Computed values

crystal; symmetry; functional; remark; energy at which direct absorption first reaches 1 per micrometre [eV]; calculated absorption onset energy minus bandgap [eV]; energy at which direct absorption first reaches 10 per micrometre [eV]; absorption coefficient at 589 nm from direct transitions [per μm]; ideal solar cell efficiency for a 0.5 μm thick absorber with direct absorption only [%]
CaYbBr4; C2/m; r2SCAN+rVV10 shifted to the HSE06 gap; -; 3.32; 0.03; 3.55; 0.00; 2.1
GaSnO2F; P4mm; r2SCAN shifted to the HSE06 gap; -; 3.99; 0.71; 4.32; 0.00; 0.0
C32H26O6; P-1; r2SCAN+rVV10 shifted to the HSE06 gap; -; 3.01; 0.02; 3.10; 0.00; 4.4
C3H13CaO11P; P21; r2SCAN+rVV10 shifted to the HSE06 gap; -; 7.06; 0.37; 7.89; 0.00; 0.0
C4H7AsO2S2; Fdd2; r2SCAN+rVV10 shifted to the HSE06 gap; -; 4.39; 0.02; 4.45; 0.00; 0.0
Cs4La3SmSe8; R-3m; r2SCAN+rVV10 shifted to the HSE06 gap; 4f levels left out; 3.11; 0.31; 3.30; 0.00; 3.3
C14H16ClNO2; P21; r2SCAN+rVV10 shifted to the HSE06 gap; -; 5.37; 0.04; 5.40; 0.00; 0.0
Cu(NO3)2·6H2O; P-1; r2SCAN+rVV10 shifted to the HSE06 gap; -; 4.57; 0.04; 7.89; 0.00; 0.0
Li2Co(CO3)2·4H2O; C2/c; r2SCAN+U+rVV10 shifted to the HSE06 gap; -; 5.27; 0.13; 6.85; 0.00; 0.0
Na2Sc(CO3)(PO4); P21/m; r2SCAN shifted to the HSE06 gap; -; 6.58; 0.03; 7.31; 0.00; 0.0
PaHfMoO6; P-31c; r2SCAN+U shifted to the HSE06 gap; -; 3.30; 0.23; 3.83; 0.00; 2.5
CsOsF8; P4/nmm; r2SCAN shifted to the HSE06 gap; -; 2.90; 0.00; 4.69; 0.00; 1.2